[r2SCAN meta-GGA] β-trisilicon tetranitride [P63/m], defect pair of Mg incorporated on the Si sublattice and H in an interstitial position, charge -1, C1 symmetry, local vibrational mode: the highest of 3 found about its light atoms, mainly a stretch of N-H (remark: further local modes may be missing): fraction of the mode's kinetic energy localized on the defect's H atom = 0.94, fractional contribution to the kinetic energy of the mode from one nitrogen atom located 1.04 Å from the defect hydrogen = 0.06, angle between the c axis and the displacement of the defect H atom = 13 deg
[optB88-vdW//rev-vdW-DF2] Ru(EtCp)(dmpd) adsorbed on Ru(10-15) precovered with 11.8 H per nm², 1.69 nm² cell, dmpd: 2,4-dimethylpentadienyl (remark: the same calculation in rev-vdW-DF2 missed its lab check on clean surfaces): adsorption energy ΔE_ads (exothermic negative) = -2.76 eV, coverage-induced change in adsorption energy from the clean surface (positive if weaker) = 1.41 eV
[r2SCAN meta-GGA] asymmetric Σ3 (55-4)/(-1-18) grain boundary with a [1-10] tilt axis in bcc Ta (remark: this method missed its lab check): interfacial energy of the grain boundary = 0.7 J m⁻², excess volume per unit area = 0.07 Å
[one-shot HSE06 on r2SCAN+rVV10 orbitals and geometries] a free-standing (111) film of 5 cation layers cut from polar orthorhombic (Pca21) HfO2, polar axis c, at -1.5% biaxial strain, bare (remark: not checked against measurements; includes the effect of the field from its faces' net charge): surface excess energy per unit area, averaged over both sides and referenced to the equally strained crystal = 1.291 J m⁻², total energy minus that of the strain-free bulk P21/c structure = 446.4 meV per cation
[r2SCAN + T-matrix and Boltzmann transport] monoclinic gallium sesquioxide, Li incorporated on the Ga sublattice, tetrahedrally coordinated Ga site, charge state -2, free-carrier scattering neglected, defect concentration 1 × 10²⁰ cm⁻³, directionally averaged (remark: this method missed its lab check on dopants that give free carriers; the defect's scattering is probably a little low; the change in the bonds probably reaches beyond the atoms calculated): κ_L (300 K, boundary MFP 20 nm) = 5.47 W m-1 K-1, κ_L (300 K, boundary MFP 100 nm) = 8.82 W m-1 K-1, κ_L (300 K, boundary MFP 1000 nm) = 13.5 W m-1 K-1
[transition-state theory on r2SCAN+rVV10] amorphous SiO2 with 4.1 OH per nm², reaction O-H* + HfCpCl3 → O-Hf(C5H5)Cl2* + HCl (HfCpCl3 = trichloro(cyclopentadienyl)hafnium) at a full inhibitor layer of acetic acid (bound by AcOH + OH* → C2H3O2* + H2O; 3.4 per nm²), less one molecule per cell,, 1.45 nm² cell, gas at 10 Pa (remark: not checked against measurements; one patch of a glass that a learned potential made; the slab has a lower form; with estimated vibrations): log10 k in s⁻¹ for the product desorption step at 250 °C = 11.9, log10 γ (γ = reaction probability per collision) at 250 °C = -2.6
[PBEsol (partly with r2SCAN force constants) + T-matrix and Boltzmann transport] zinc-blende gallium(III) antimonide [F-43m], Zn incorporated on the Ga sublattice, charge state -1, free-carrier scattering neglected, defect concentration 1 × 10²⁰ cm⁻³ (remark: the same calculation in r2SCAN missed its lab check on dopants that give free carriers; the defect's scattering is probably a little low; the host's gap nearly or wholly closes in this functional): κ_lat at 300 K with the defect modeled as a pure force-constant perturbation = 27.0 W m-1 K-1
[ωB97M-V//ωB97X-D3(BJ)] gaseous AuCl(PMe3), name: chloro(trimethylphosphine)gold: cation relaxation energy (E_relaxed − E_neutral geometry) = -0.23 eV
[LAK + Boltzmann transport with a constant mean free path] Pt2CdZn [P4/mmm], r2SCAN lattice parameters and atomic positions (remark: not checked against measurements): orbital MR (B ⊥ I, Bλ = 100 T nm, three-axis average) = 0.66 %, orbital MR (B ⊥ I, Bλ = 1000 T nm, three-axis average) = 22 %, longitudinal orbital magnetoresistance Δρ/ρ at Bℓ = 100 T nm, averaged over three axes = 0.16 %, longitudinal orbital magnetoresistance Δρ/ρ at Bℓ = 1000 T nm, averaged over three axes = 2.2 %
[a collision-limit estimate on CCSD(T)//PBE0-D3(BJ)] gas-phase reaction Zr(NMe2)3(OH) → Zr(NMe2)3 + OH (remark: not checked against measurements): log10 of the upper-bound first-order rate constant (s⁻¹) in the high-pressure limit at 200 °C = -41.9, log10 of the upper-bound first-order rate constant (s⁻¹) in the high-pressure limit at 300 °C = -31.7, log10 of the upper-bound first-order rate constant (s⁻¹) in the high-pressure limit at 400 °C = -24.6
[r2SCAN + one-dimensional multiphonon theory with HSE06 coupling] 2H-aluminium nitride, Hg incorporated on the Al sublattice, total magnetic moment 1 μB for q = 0 and 0 μB for q = -1 (remark: from an extrapolated curve; other routes probably dominate; near or past the s-wave limit, so it only shows fast capture; such values missed their lab check badly, and real capture can be far faster): hole trapping cross-section at 300 K, direct multiphonon mechanism, trap charge -1 before capture = 8.9e-14 cm²
[rev-vdW-DF2] Fe on Se's site in free-standing monolayer 2H-WSe2 (remark: a lower bound, as the guest's own compounds aren't counted; not checked against measurements): formation energy in charge state 0, W-rich conditions, with Fe in equilibrium with bcc Fe = 3.36 eV, formation energy in charge state 0, Se-rich conditions, with Fe in equilibrium with bcc Fe = 4.10 eV
[DFT (PBEsol)] Al0.83Sc0.17N in the NaCl (B1) structure containing 4.17% yttrium on the metal sites, zero external stress, random alloy modelled by one Al38Sc8Y2N48 SQS (remark: not checked against measurements): unit-cell edge length a = 4.178 Å
[rev-vdW-DF2//r2SCAN+rVV10] pristine mixed-dimer-terminated GaP(001)-2×4, neutral C atom on P's site, 2.36 nm² surface cell (remark: r2SCAN+rVV10 missed its lab check; includes a rearrangement of the surface): segregation energy from the seventh atomic layer to the top atomic layer (negative if favourable) = 0.77 eV
[r2SCAN+rVV10] hexafluoroacetylacetone (enol) adsorbed on bare Co(0001), coverage 0.68 per nm², intact: Q_Bader(adsorbate), net = -1.22 e, ΔΦ = -0.07 eV, absolute net spin population of the adsorbate from Hirshfeld analysis = 0.12 μB
[r2SCAN+rVV10] amorphous SiCN:H with a hydrogen content of 39 at.% (simulation cell Si36N22C28H54), reaction Si-H + H2 → Si-H + H2 of one molecule with one Si-H bond, scissile bond 1.49 Å, one site picked for a low-lying TS, Si reaction center bound to 1 H, 2 N and 1 C, departing H bound to 1 Si (remark: the glass is a bond-switching model): calculated E_LUMO − E_HOMO at Γ for the starting cell without the molecule = 3.94 eV, calculated E_g (supercell, Γ, pre-reaction complex) = 4.03 eV, calculated electronic gap of the cell at k = 0 in the transition state (TS) = 2.71 eV, calculated supercell band gap at Γ in the product state = 3.94 eV
[ωB97M-V/C-PCM//B3LYP-D4 with no outer waters and a literature proton hydration energy] [Zn(C2H7O7P2)(H2O)4]⁺(aq) = [Zn(C2H6O7P2)(H2O)4](aq) + H⁺(aq), ligand, in any protonation state: 1-hydroxyethane-1,1-diphosphonate (remark: the same calculation in ωB97M-V/SMD missed its lab check): pK_a at 25 °C = -1.9
[a mean-field microkinetic model on rev-vdW-DF2 (worse than guessing on published processes)] thermal atomic layer deposition of Mo on Mo(110) from MoCl5 and B2H6, with MoCl5 dosed first, doses: 10 Pa for 2 s then 100 Pa for 10 s, with 5 s purges (remark: this model missed its lab check; no growth of Mo; that may be false, as this functional puts deposition too far uphill): net Mo atom uptake per ALD cycle at 100 °C = 0.00 atoms/nm², net Mo atom uptake per ALD cycle at 200 °C = 0.00 atoms/nm²
[r2SCAN meta-GGA] non-crystalline In–Ga–Zn oxide with [In]:[Ga]:[Zn] = 2:1:2, In atom (bonded to 5 O; 3.85 Å from the defect) at an O vacancy (charge +2; the missing O was bonded to 3 In; nearest metals In at 2.5 Å, In at 2.5 Å, In at 2.5 Å, In at 3.3 Å and Zn at 3.4 Å) (remark: not checked against measurements; a learned potential made the glass; includes a lasting rearrangement of the glass; without the cell's charged background, about 0.2 eV higher per unit of positive charge; with the core hole its sign may differ): In 1s binding energy shift without final-state effects, relative to the In average in the defect-free film = 0.41 eV, initial-state chemical shift of the In 1s XPS binding energy from the same atom's defect-free value = 0.11 eV
[PBEsol + Boltzmann transport with a constant relaxation time] La10Si8O3 [P6/mmm], r2SCAN lattice parameters and atomic positions (remark: the same calculation in r2SCAN missed its lab check on Hall coefficients for a constant mean free path): ordinary Hall coefficient R_0 at 295 K in a weak field parallel to a (negative for electron-like carriers) = -2.86 ×10⁻¹⁰ m³/C, ordinary part of the weak-field Hall coefficient at 295 K for H//c (R_H < 0 if electron-like) = 1.36 ×10⁻¹⁰ m³/C, directional mean of the ordinary Hall coefficient for ω_cτ ≪ 1 at 295 K (R_H < 0 for electrons) = -1.45 ×10⁻¹⁰ m³/C
[ωB97M-V/SMD//B3LYP-D4 with no outer waters] [Si(H3SiO4)(OH)3] dissolved in water, tetrahedral, singlet, ligand bound by 1 O, protonated at O ×3; ligand, in any protonation state: silicate: Si partial atomic charge (IAO) = 1.97 e, sum of IAO partial charges over the atoms of the H3SiO4 ligand = -0.51 e, average IAO charge per hydroxide ligand = -0.49 e, net atomic charge of the most positive H from IAO population analysis = 0.428 e
[scalar-relativistic r2SCAN] neutral Na atom interacting with a neutral Kr atom in vacuum, lowest-energy spin-unrestricted solution found: expectation value of the S² operator with the atoms 0.2 Å apart = 3.75, expectation value of the S² operator with the atoms 0.25 Å apart = 3.75, expectation value of the S² operator with the atoms 0.3 Å apart = 3.75, expectation value of the S² operator with the atoms 0.35 Å apart = 0.75, expectation value of the S² operator with the atoms 0.4 Å apart = 0.75, expectation value of the S² operator with the atoms 0.45 Å apart = 0.75
[r2SCAN + Boltzmann transport with a constant relaxation time] LaPt4In [F-43m], r2SCAN lattice parameters and atomic positions (remark: this method missed its lab check on Hall coefficients for a constant mean free path; the mean Hall coefficient's sign depends on the scattering that is assumed): ordinary Hall coefficient R_0 in the weak-field limit at 295 K (negative for electron-like carriers) = 2.77 ×10⁻¹⁰ m³/C
[DFT (PBEsol)] wz-ZnO with a cation-site Ca concentration of 8.33%, zero pressure, one Zn44Ca4O48 SQS, single-domain state (remark: not checked against measurements): piezoelectric coefficient e33 = 1.39 C m⁻², piezoelectric coefficient e31 = -0.63 C m⁻², piezoelectric coefficient e15 = -0.46 C m⁻², thin-film piezoelectric stress constant e31,f (clamped) = -1.43 C m⁻²
[transition-state theory on optB88-vdW//r2SCAN+rVV10] clean tungsten (110) surface, (cyclopentadienyl)tris(dimethylamido)hafnium adsorbed on a full inhibitor layer of acetic acid (bound by AcOH → C2H3O2* + ½ H2; 7.4 per nm²), less one molecule per cell,, 1.48 nm² supercell (remark: not checked against measurements; with estimated vibrations): log10 of the rate constant for non-dissociative desorption in s⁻¹ at 150 °C = 12.5
[DFT (PBEsol)] YPd2Si [Pnma], r2SCAN-optimized geometry, lattice parameters a > b > c: ρλ along the a axis at constant λ = 30.8 ×10⁻¹⁶ Ω m², (ρ₀λ)_b, constant mean free path = 19.9 ×10⁻¹⁶ Ω m², ρλ along the c axis at constant λ = 47.5 ×10⁻¹⁶ Ω m², product of bulk resistivity and electron mean free path ρ_0λ (constant λ, conductivity averaged over directions) = 28.9 ×10⁻¹⁶ Ω m²
[scalar-relativistic MP2] an isolated pair of neutral Mo and Tc atoms, lowest electronic state found, relative to the separate atoms (remark: not checked against measurements; less sure, as one determinant describes the pair poorly; far from CCSD(T), as second order isn't enough): pair potential V(r) at r = 1.6 Å = -4.285 eV, pair potential V(r) at r = 1.8 Å = -10.69 eV
[rev-vdW-DF2] dissociation of adsorbed CH3CH(CH3)NCHCH3 into CH3CH(CH3)NCCH3* and H* on Si-terminated CoSi2(111) (remark: the barrier may be too low, as DFT didn't follow the whole path): length of the breaking C-H bond in the transition state = 1.41 Å, imaginary frequency of the transition state (magnitude, rigid slab) = 318 cm⁻¹, net Bader charge of the adsorbate at the transition state = -0.65 e, E_ZPE(TS) − E_ZPE(IS) = -0.15 eV
[ωB97X-D3(BJ)] gaseous GaH(NMe3)⁺, doublet, cation of: hydrido(trimethylamine)gallium: Hirshfeld charge of the gallium atom = 0.54 e, partial charge (Hirshfeld) of the lone H on central Ga = -0.06 e, Hirshfeld charge on the trimethylamine ligand = 0.52 e, spin population (Hirshfeld) of the gallium atom = 0.72, unpaired spin population on the terminal H of the central Ga from Hirshfeld analysis = 0.17, Hirshfeld spin population on the trimethylamine ligand = 0.11
[r2SCAN+rVV10] a free-standing (100) film of 9 cation layers cut from rock salt (Fm-3m) MgO, bare (remark: this method missed its lab check): percentage change from bulk in the separation of cation layers 1 and 2 (labelled from the surface inwards, mean of upper and lower faces) = -1.1 %, percentage change from bulk in the separation of cation layers 2 and 3 (labelled from the surface inwards, mean of upper and lower faces) = 0.2 %, percentage change from bulk in the separation of cation layers 3 and 4 (labelled from the surface inwards, mean of upper and lower faces) = 0.0 %, percentage change from bulk in the separation of cation layers 4 and 5 (labelled from the surface inwards, mean of upper and lower faces) = 0.0 %
[r2SCAN+rVV10] Si0.5Ge0.5(100)-(2×1) surface, each dimer atom capped by one Cl, etch step (*Si)2(*SiCl)GeCl + Cl(g) → Ge-Cl-Si, with the radical bridging the two atoms whose bond has parted (Cl• breaking the Ge-Si dimer bond, from the Ge side), site with one Ge atom initially bonded to one Cl (2.16 Å) and three Si (2.40, 2.41, 2.46 Å), 1.22 nm² surface cell (remark: its electronic state is in doubt; one random arrangement of the alloy; other bonds change too; without the halogen atom's spin-orbit coupling): ΔE_ZPE for the reaction, from isolated reactants to product = 0.04 eV
[RPBE on rescaled r2SCAN geometries] rhodium aluminide [Pm-3m], substrate-free layer, 0.77 nm thick, parallel to the (111) plane, 9 atomic layers, Al-terminated on both sides, T = 300 K, transport along [10-1] (remark: not checked against measurements): ballistic conductance per unit width for a Fermi level shift of -0.2 eV = 5.98 G₀/nm, ballistic conductance per unit width for a Fermi level shift of -0.1 eV = 5.64 G₀/nm, ballistic conductance per unit width for a Fermi level shift of +0.1 eV = 5.78 G₀/nm, ballistic conductance per unit width for a Fermi level shift of +0.2 eV = 6.11 G₀/nm